{"compound": "(110) B3 zinc(II) oxide surface", "system": "9.8 Å film", "method": "PBE", "average nearest-neighbor distance ⟨dNN⟩ [Å]": 1.952, "slab thickness between the outermost nuclei [Å]": 8.195, "separation of the closest pair of atoms [Å]": 1.879}
{"compound": "CsPbBr3 (cesium lead tribromide)", "space_group": "I4/mcm, #140", "system": "(100) slab, 16.6 Å film", "method": "PBE", "average nearest-neighbor distance ⟨dNN⟩ [Å]": 3.089, "slab thickness between the outermost nuclei [Å]": 15.35, "separation of the closest pair of atoms [Å]": 2.817}
{"compound": "(11-20) MgZnNF surface", "space_group": "P-6m2, #187", "system": "3.5 Å film", "method": "PBEsol", "average nearest-neighbor distance ⟨dNN⟩ [Å]": 1.907, "slab thickness between the outermost nuclei [Å]": 2.151, "separation of the closest pair of atoms [Å]": 1.856}
{"compound": "MoNbAs2", "space_group": "P-3m1", "system": "(10-10) surface, 11.5 Å film", "method": "PBEsol", "average nearest-neighbor distance ⟨dNN⟩ [Å]": 2.511, "slab thickness between the outermost nuclei [Å]": 10.73, "separation of the closest pair of atoms [Å]": 2.411}